| Formula | Symmetry | Case | Theory | Calculated target G0W0 bandgap for the scissors-shifted spectrum [eV] |
|---|---|---|---|---|
| C11H9O10 | P-3 | gap: G0W0, wavelength: 589, thickness: 500 | G₀W₀@r2SCAN | 7.59 |